crystal	system	method	remark	result
pristine Ru(0001)	band of the C-O stretch of O bonded to C and Ru (the lower in wavenumber of 2 such; one mode per cell) at the reacting site after the step W(CO)6 → W(CO)5* + CO*, 1.0 nm² supercell	DFT-PBEsol	the product may have lower forms	mean bond length ⟨r⟩ of the stretching bonds 1.241 Å
hydroxyl-terminated monoclinic HfO2(-111) with 2.3 terminal and 2.3 bridged OH per nm²	band of the O-H stretch of hydrogen-bonded OH bonded to two Hf (the higher in wavenumber of 2 such; one mode per cell) at the reacting site after the step O-H* + O-Hf(OH)3* → (O)2Hf(OH)2* + H2O (earlier: HfCl4 binds at O-H and loses Cl as HCl, then H2O replaces the grafted group's Cl with OH, releasing HCl (three times)), 1.3 nm² supercell	rev-vdW-DF2	the product may have lower forms	mean bond length ⟨r⟩ of the stretching bonds 0.981 Å
α-cristobalite SiO2(101) with 4.9 single silanols per nm²	band of the Si-O stretch of O bonded to Hf and Si (mixed with the Hf-O stretch of O bonded to Hf and Si; one mode per cell) at the reacting site before the step O-HfCl3* + Me2NNH2 → O-HfCl2(NHNMe2)* + HCl (earlier: HfCl4 binds at O-H and loses Cl as HCl), 1.6 nm² cell	DFT-PBEsol	-	mean bond length ⟨r⟩ of the stretching bonds 1.629 Å
hydroxylated α-Al2O3(0001) (15.3 bridging OH/nm²)	band of the O-H stretch of hydrogen-bonded OH bonded to two Al (the higher in wavenumber of 2 such; one mode per cell) at the reacting site before the step O-SiMe3* + AlMe3 → O-AlMe2* + SiMe4 (earlier: SiMe3(NMe2) binds at O-H and loses NMe2 as HNMe2), 1.4 nm² supercell	DFT-PBEsol	-	mean bond length ⟨r⟩ of the stretching bonds 0.971 Å
β-Si3N4(0001) covered with NH2 (6.0 nm⁻²) and NH (6.0 nm⁻²)	band of the N-C stretch of CH3 bonded to N (mixed with the C-C stretch of CH3 bonded to C; the 3rd highest in wavenumber of 3 such; 2 modes per cell) at the reacting site after the step N-H* + Hf(NEtMe)4 → N-Hf(NEtMe)3* + HNEtMe, 1.5 nm² supercell	r2SCAN+rVV10	the product may have lower forms	mean bond length ⟨r⟩ of the stretching bonds 1.457 Å; axial component of the bond's Cartesian interatomic force constant 18.8 eV/Å²; relative weight of the specified vibration in the band 40 %
pristine Ir(111)	band of the Ir-H stretch of IrH bonded to 9 Ir (one mode per cell) at the reacting site before the step Et* + H* → C2H6 (earlier: C2H6 dissociates at a bond to H), 1.0 nm² supercell	rev-vdW-DF2	-	mean bond length ⟨r⟩ of the stretching bonds 1.607 Å
4H-SiC(0001) surface with each topmost Si atom terminated by one OH group	band of the O-H stretch of hydrogen-bonded OH bonded to Si (9 modes per cell) at the reacting site before the step O-H* + MoO2Cl2 → O-MoO2Cl* + HCl, 1.0 nm² supercell	rev-vdW-DF2	an idealized termination	mean bond length ⟨r⟩ of the stretching bonds 0.983 Å
a-InGaZnO4 surface at a coverage of 6.9 OH/nm²	band of the antisymmetric N-C stretch of CH2 bonded to C and N (mixed with the rock of CH3 bonded to C; one mode per cell) at the reacting site before the step O-SiH2(NEt2)* + H2O → O-SiH2(OH)* + HNEt2 (earlier: SiH2(NEt2)2 binds at O-H and loses NEt2 as HNEt2), 1.2 nm² supercell	DFT-PBEsol	one small patch, and a learned potential made the glass	mean bond length ⟨r⟩ of the stretching bonds 1.470 Å
O-terminated TiN(111) (a full O layer at the next N sites) with H on 1/3 of the O atoms	band of the O-H stretch of OH bonded to three Ti (one mode per cell) at the reacting site before the step O-H* + SiMe3(NMe2) → O-SiMe3* + HNMe2, 0.9 nm² supercell	r2SCAN+rVV10	an idealized termination	mean bond length ⟨r⟩ of the stretching bonds 0.963 Å; axial component of the bond's Cartesian interatomic force constant 49.0 eV/Å²
otherwise pristine 2×1-reconstructed silicon (001) surface	band of the C-H stretch of CH bonded to three Si (one mode per cell) at the reacting site before the step Cl* + H* → HCl(g) (at the two atoms of one dimer (Si-Cl and C-H)), 2.4 nm² supercell	rev-vdW-DF2	-	mean bond length ⟨r⟩ of the stretching bonds 1.110 Å
hydroxyl-covered monoclinic ZrO2(-111) with 4.5 bridged OH groups per nm²	band of the O-H stretch of OH bonded to two Zr (one mode per cell) at the reacting site after the step O-H* + HfCl4 → O-HfCl3* + HCl, 1.3 nm² supercell	DFT-PBEsol	the product may have lower forms	mean bond length ⟨r⟩ of the stretching bonds 0.979 Å
Ge(100)-(2×1), with one SH and one H on each dimer, and every SH on the same side of the row	band of the S-H stretch of weakly hydrogen-bonded SH bonded to Ge (the lower in wavenumber of 2 such; one mode per cell) at the reacting site after the step S-H* + Hf(NMe2)4 → S-Hf(NMe2)3* + HNMe2, 1.3 nm² cell	rev-vdW-DF2	the product may have lower forms	mean bond length ⟨r⟩ of the stretching bonds 1.371 Å
pristine W(110)	band of the antisymmetric Ru-C stretch of CH2 bonded to C and Ru (mixed with the skeletal bend at C bonded to three C and Ru; torsion of CH3 bonded to C; 2 modes per cell) at the reacting site after the step Ru(dmbd)(CO)3 → Ru(dmbd)(CO)2* + CO* (dmbd = 2,3-dimethylbutadiene), 1.1 nm² supercell	rev-vdW-DF2	the product may have lower forms	mean bond length ⟨r⟩ of the stretching bonds 2.224 Å
bare GaN(10-10)	band of the antisymmetric Ga-N stretch of N bonded to three Ga and Si (mixed with the Ga-N stretch of N bonded to two C and Ga; the lower in wavenumber of 2 such; one mode per cell) at the reacting site after the step SiMe3(NMe2) → SiMe3* + NMe2*, 1.0 nm² cell	r2SCAN+rVV10	the product may have lower forms	mean bond length ⟨r⟩ of the stretching bonds 2.012 Å; axial component of the bond's Cartesian interatomic force constant 5.1 eV/Å²; relative weight of the specified vibration in the band 50 %